Calculated properties

| formula | symmetry | theory | remark | energy of formation [eV per atom] |
|---|---|---|---|---|
| Pd<sub>4</sub>Pt<sub>2</sub>Si<sub>3</sub> | Amm2 | LDA+SOC | doubtful: it includes the strain energy of another functional's geometry | -0.73 |
| Sr<sub>2</sub>CaHf<sub>2</sub>O<sub>7</sub> | I4mm | vdW-DF-cx | doubtful: it includes the strain energy of another functional's geometry | -3.54 |
| CPb<sub>3</sub> | P-4m2 | SCAN | doubtful: it includes the strain energy of another functional's geometry | 0.85 |
| LiInO<sub>2</sub> | P6<sub>3</sub>/mmc | r²SCAN | - | -1.83 |
| LaScO3 | P3m1 | PBEsol | - | -3.44 |
| ScYN<sub>2</sub> | P4/mmm | RPBE | - | -1.56 |
| TaMo | R-3m | PBE | - | 0.24 |
| MnCoAlSn | F-43m | PBEsol | doubtful: it includes the strain energy of another functional's geometry | 0.17 |
| IrPtNi<sub>2</sub>Si<sub>4</sub> | Pm | MACE-MPA-0 (machine-learned potential) | - | -0.60 |
| Li4Au2AlPb | R3m | r²SCAN | doubtful: it includes the strain energy of another functional's geometry | -0.48 |
| InGaPSb | Pmm2 | PBE | - | -0.16 |
| InGa<sub>2</sub>P<sub>2</sub>Sb | P3m1 | PBE | - | -0.15 |
| YCuOTe | P3m1 | LAK | doubtful: it includes the strain energy of another functional's geometry | -1.69 |
| Re2S3Se | P3m1 | PET-OMat-S (machine-learned potential) | doubtful: it includes the strain energy of another functional's geometry | -0.21 |
| Ti3TaO8 | Immm | PBE | doubtful: it includes the strain energy of another functional's geometry | -2.96 |
| BiAlO3 | P63/mmc | revPBE | - | -1.74 |